Simulation summary

Calculations on Mg2Ni3Si (R-3m) (-3% uniaxial strain along [0001], other dimensions held) with PBEsol+DMFT yield a calculated E_g of 0.00 eV. Calculations on DyCuPb (F-43m) with PBEsol yield a volume of 22.9 A^3/atom. With PBEsol+DMFT, we obtain for tetragonal VO (P4/nmm) a calculated E_g of 0.00 eV. With r²SCAN, we obtain for Ag2Al2S2TeSe (P1) (P1 order with 58% unlike pairs) an E_f of -0.66 eV/atom. Calculations on trigonal TiNbC (P-3m1) (ordered P-3m1 structure with 25% unlike-atom pairs) with r²SCAN yield a lattice parameter a of 3.089 angstrom, a c-axis lattice parameter of 19.75 angstrom, a mass per unit volume of 6.220 g/cm^3 and an average distance from each atom to its closest neighbor of 2.162 angstrom. With MACE-MPA-0 (machine-learned potential), we obtain for In2Al2PAs3 (P3m1) a volume of 25.6 A^3/atom. With PET-OMat-S (machine-learned potential), we obtain for Ti2Co3Sn2 (R3m) a volume of 15.4 A^3/atom. Calculations on tetragonal KO4Cl (P42/nmc) with PBEsol yield a mean electronic dielectric constant ε_∞ of 2.200, a directionally averaged long-wavelength refractive index of 1.483 and an optical anisotropy Δn (n_e − n_o) of 0.003. Experiment gives KO4Cl (phase not stated) a refractive index of 1.4737 (at 589 nm, orthorhombic).